formula; symmetry; system; functional; result
MnAu5; P-62m; +2.25% shear strain between [0001] and [1-100]; PBEsol; net magnetization 0.71 μB/atom
YAlN2; P3m1; +3% uniaxial strain along [1-100]; QSGW; calculated energy gap 3.44 eV